{"compound": "C6H8BaO10S2", "space_group": "#2", "method": "r²SCAN+rVV10", "elastic constant (C24) [GPa]": -3.0, "elastic constant (C25) [GPa]": 2.9, "elastic constant (C26) [GPa]": 4.9, "elastic constant (C34) [GPa]": 6.1, "elastic constant (C35) [GPa]": -2.9, "elastic constant (C36) [GPa]": -1.9}
{"compound": "FrK2At3", "space_group": "#164", "method": "r²SCAN+rVV10", "field gradient Vzz (Fr) [×10²¹ V/m²]": -10.2, "field gradient's asymmetry (Fr)": 0.00, "field gradient Vzz (K) [×10²¹ V/m²]": 0.25, "field gradient's asymmetry (K)": 0.00, "quadrupole coupling size (K) [MHz]": 0.370, "highest NQR line (K) [MHz]": 0.185}